We ran HSEsol on Mg8AlTe6Se3 [P1] and found that its E<sub>form</sub> is -1.0 eV atom⁻¹. We ran r²SCAN+rVV10 on Ba3MgIr2 [Cmcm] and found that its E<sub>form</sub> is -0.1 eV atom⁻¹. We ran PBEsol on inverse spinel Mg2TiO4 [Imma] and found that its E<sub>form</sub> is -2.9 eV atom⁻¹. Measurements on Mg2TiO4 (Fd-3m) find a formation enthalpy of -2163.3 kJ/mol (298 K). We ran HSE06 on orthorhombic AlMgCuS<sub>3</sub> [C222<sub>1</sub>] and found that its E<sub>form</sub> is -1.1 eV atom⁻¹.